First-principles data

Within r2SCAN meta-GGA, ScNiCoGe [F-43m] (at 15 GPa) is found to have a density of states within about 0.2 eV of the Fermi level of 0.826 states/eV per atom and a mean Fermi velocity of 2.949 10⁵ m/s.
PbMn2Cl6 [P-31m] (+1% uniaxial strain parallel to [0001]) was studied in PBEsol+DMFT, where its calculated band gap equals 4.2 eV.
Nb3Co8Pt [P3m1] (at 3 GPa) was studied in DFT (PBEsol), where its density of states within about 0.4 eV of the Fermi level equals 1.301 states/eV per atom, its spin polarisation near the Fermi level equals -6.47 % and its largest spin moment on one atom equals 0.608 μB.
ordered Sr0.5Ca0.5AuF4 [I422] was studied in SevenNet-0 (machine-learned potential), where its shear modulus (Hill average) equals 20.46 GPa, its Young's modulus (Hill average) equals 55.49 GPa, its elastic constant C11 equals 80.13 GPa, its elastic constant C12 equals 53.06 GPa, its elastic constant C13 equals 53.76 GPa and its elastic constant C33 equals 99.51 GPa.
Within mBJ, CS2 (carbon bisulfide) [Cmce] (pressurized to 2 GPa) is found to have a calculated smallest direct gap of 3.345 eV.
Within DFT (PBEsol), L12 FePd3 [Pm-3m] (-2.4% uniaxial strain along [110]) is found to have a volume of 14 Å³ per atom.
MgCdSe2 [Amm2] (+1% biaxial strain in the (100) plane, other dimensions held) was studied in HSE06 hybrid DFT, where its calculated smallest direct gap equals 2.297 eV, its median energy of the optical transitions equals 6.681 eV, its energy relative to the unstrained cell equals 0.643 meV/atom and its mean in-plane stress, positive in tension equals 0.488 GPa.
Within r2SCAN meta-GGA, AuSbAs [P213] is found to have a bulk modulus of 90 GPa.
NbPtS2Se2 [Cm] was studied in optB88-vdW, where its density of states within about 0.2 eV of the Fermi level equals 0.587 states/eV per atom.
CdSnAs2 (cadmium tin diarsenide) [Pmn2_1] was studied in MS-PBEl, where its density of states within about 0.4 eV of the Fermi level equals 0.088 states/eV per atom.
Within B3PW91, Y2CuAgSe4 [C2/m] (C2/m site ordering, fraction of unlike pairs = 100%) (remark: doubtful: it includes the strain energy of another functional's geometry) is found to have an energy relative to the Pm order of 3.524 meV/atom.
Within DFT (PBEsol), RhBO3 [R-3c] is found to have a volume of 9 Å³ per atom.